Compound & Space group & Functional & Longitudinal speed of sound in a polycrystal [km/s] & Transverse speed of sound in a polycrystal [km/s] & Elastic Debye temperature [K] \\
\hline
Nb₂Cd₃Sb₄ & P-43m & MACE-MPA-0 (machine-learned potential) & 3.549 & 1.592 & 171.9 \\